Calculated properties

An O atom (bonded to 2 In and 1 Ga; to 2 In and 2 Ga without the defect; 2.53 Å from the defect) at an O vacancy (charge +2; the missing O was bonded to 1 In and 2 Ga; nearest metals In at 2.1 Å, Ga at 2.6 Å, Ga at 2.6 Å, In at 3.3 Å and Zn at 3.4 Å) in low-density amorphous structure of InGaZnO4 at 5.53 grams per cubic centimetre was studied in LAK on r2SCAN geometries (remark: such values missed their lab check; a learned potential made the glass), where its ¹⁷O QCC (C_Q) equals 5.02 MHz.